Na2AgCu3O6 (C2/m)
functional: r²SCAN+rVV10
shear modulus: 31 GPa
elastic modulus (E): 81 GPa

Y2Te3 (Fddd)
functional: r²SCAN+rVV10
shear modulus: 23 GPa
elastic modulus (E): 57 GPa

KRe2N5 (P31m), no spin
functional: r²SCAN+rVV10
shear modulus: 20.7 GPa
elastic modulus (E): 46.2 GPa

Bi2YO4Br (P4/mmm)
functional: r²SCAN+rVV10
shear modulus: 45 GPa
elastic modulus (E): 114 GPa

CrMo2Si6 (Fmmm)
functional: r²SCAN
shear modulus: 189.7 GPa
elastic modulus (E): 440 GPa

PbCdF6 (R-3)
functional: r²SCAN+rVV10
shear modulus: 15 GPa
elastic modulus (E): 39 GPa

SnZrLa4Sb4 (I4/m)
functional: r²SCAN
shear modulus: 32 GPa
elastic modulus (E): 82 GPa

V2CH (P3m1)
functional: r²SCAN
shear modulus: 128 GPa
elastic modulus (E): 320 GPa

SrV2O6 (C2/m)
functional: r²SCAN
shear modulus: 31 GPa
elastic modulus (E): 71 GPa

Sn3Pt13 (Im-3m)
functional: GGA-PBE
shear modulus: 46.6 GPa
elastic modulus (E): 130 GPa

CuCsBr3 (I4/mcm)
functional: r²SCAN+rVV10
shear modulus: 10 GPa
elastic modulus (E): 26 GPa

Al3FeO6 (R3)
functional: r²SCAN+U
shear modulus: 139.3 GPa
elastic modulus (E): 351 GPa

CuCaO2 (P4/mmm)
functional: r²SCAN+rVV10
shear modulus: 78.3 GPa
elastic modulus (E): 199 GPa

W4TiC5 (R3m)
functional: r²SCAN
shear modulus: 253 GPa
elastic modulus (E): 620 GPa

ScSr2P2Cl (P-3m1), treated as non-magnetic
functional: r²SCAN
shear modulus: 31 GPa
elastic modulus (E): 78 GPa

Zn2LiCsBr6 (P1)
functional: r²SCAN+rVV10
shear modulus: 7.7 GPa
elastic modulus (E): 20 GPa